Calculated properties

At the HISS level, an As_Zr center in monoclinic zirconia (net magnetization 0 μB (q = +1), 1 μB (q = 0)) (remark: one charge is never the lowest (negative U); the host also self-traps holes; such values missed their lab check) shows a photon energy of vertical emission on hole capture at charge 0, if radiative of 1.11 eV and a vertical photoionization energy for hole emission from charge state +1 of 5.86 eV.
According to DD-r²SCAN, N on O's site next to Ta on Hf's site in monoclinic HfO2 (space group P21/c) (on the O site with 3 Hf neighbours at a mean 2.08 Å, net spin 1 μB at charge +3 and 0 μB at charge +2, in a metastable form at charge +3) (remark: one charge is never the lowest (negative U); the pair isn't bound at some charges; the host also self-traps holes; such values missed their lab check) has a photon energy of vertical emission on hole capture at charge +2, if radiative of 0.42 eV and a vertical photoionization energy for hole emission from charge state +3 of 3.17 eV.
At the DD-r²SCAN level, a S_O center in HZO (space group Pc, monoclinic) (O site, 2 Hf + 1 Zr neighbours at a mean 2.11 Å, net moment 1 μB at charge +1 and 0 μB at charge 0) (remark: one charge is never the lowest (negative U); the host also self-traps holes; such values missed their lab check) shows a photon energy of vertical emission on hole capture at charge 0, if radiative of 0.94 eV and a vertical photoionization energy for hole emission from charge state +1 of 2.90 eV.
According to HISS, a Te_O center in cubic indium oxide (net magnetization 0 μB (q = +6), 1 μB (q = +5), metastable geometry for q = +6) (remark: it has rearranged away from the named sites; a lower state was found; one charge is never the lowest (negative U); an unsure charge correction; the host also self-traps holes; such values missed their lab check) has a photon energy of vertical emission on hole capture at charge +5, if radiative of 0.11 eV.
According to r2SCAN meta-GGA, Bi on Si's site next to interstitial Si in diamond cubic Si (space group Fd-3m) (net spin 0 μB at charge +1 and 1 μB at charge 0, in a metastable form at charge +1) (remark: it has rearranged away from the named sites; such energies were too low in their lab check) has an Eem for electron capture at q = +1 (vertical, if radiative) of 0.65 eV, a vertical electron photoionization energy of the defect in charge state 0 of 0.72 eV, a photon energy of vertical emission on hole capture at charge 0, if radiative of 0.05 eV and a vertical photoionization energy for hole emission from charge state +1 of 0.12 eV.
According to DD-r²SCAN, a vanadium-on-La substitution in A-type lanthanum oxide (net magnetization 2 μB (q = 0), 3 μB (q = -1)) (remark: the host also self-traps holes; such values missed their lab check) has a photon energy of vertical emission on hole capture at charge -1, if radiative of 2.26 eV.
At the HSE06 hybrid DFT level, a W_i center in α-alumina (space group R-3c, rhombohedral) (net magnetization 0 μB (q = +6), 1 μB (q = +5), metastable geometry for q = +5) (remark: the same atoms are lower as another defect; one charge is never the lowest (negative U); an unsure charge correction; such energies were too low in their lab check) shows an Eem for electron capture at q = +6 (vertical, if radiative) of 6.71 eV and a vertical photoionization energy for hole emission from charge state +6 of 1.40 eV.
According to DD-r²SCAN, a Zn_Si center in 4H-silicon carbide (hexagonal Si site, spin moment 3 μB in charge state +1 and 2 μB in charge state 0) (remark: the spin is unsure; such values missed their lab check) has an Eem for electron capture at q = +1 (vertical, if radiative) of 2.80 eV, a vertical electron photoionization energy of the defect in charge state 0 of 3.45 eV and a vertical photoionization energy for hole emission from charge state +1 of 0.70 eV.
At the DD-r²SCAN level, Tc on Mg's site in MgO (space group Fm-3m) (net spin 3 μB at charge +2 and 2 μB at charge +1) (remark: such values missed their lab check) shows an Eem for electron capture at q = +2 (vertical, if radiative) of 3.36 eV, a vertical electron photoionization energy of the defect in charge state +1 of 5.88 eV, a photon energy of vertical emission on hole capture at charge +1, if radiative of 2.74 eV and a vertical photoionization energy for hole emission from charge state +2 of 5.26 eV.
According to DD-r²SCAN, the Mg_Si–P_Si center in α-quartz silica (space group P3221, trigonal) (net magnetization 1 μB (q = +2), 0 μB (q = +1)) (remark: it has rearranged away from the named sites; such values missed their lab check) has an Eem for electron capture at q = +2 (vertical, if radiative) of 6.36 eV, a vertical electron photoionization energy of the defect in charge state +1 of 9.86 eV, a photon energy of vertical emission on hole capture at charge +1, if radiative of 0.72 eV and a vertical photoionization energy for hole emission from charge state +2 of 4.22 eV.
At the HISS level, a N_i center in boron nitride (space group F-43m, cubic) (net magnetization 2 μB (q = +1), 1 μB (q = 0)) (remark: such values missed their lab check) shows an Eem for electron capture at q = +1 (vertical, if radiative) of 3.78 eV, a vertical electron photoionization energy of the defect in charge state 0 of 5.16 eV, a photon energy of vertical emission on hole capture at charge 0, if radiative of 1.49 eV and a vertical photoionization energy for hole emission from charge state +1 of 2.87 eV.
According to r2SCAN meta-GGA, an Au_C center in diamond (carbon) (net magnetization 3 μB (q = 0), 2 μB (q = -1)) (remark: such energies were too low in their lab check) has an Eem for electron capture at q = 0 (vertical, if radiative) of 1.20 eV, a vertical electron photoionization energy of the defect in charge state -1 of 1.52 eV, a photon energy of vertical emission on hole capture at charge -1, if radiative of 2.83 eV and a vertical photoionization energy for hole emission from charge state 0 of 3.16 eV.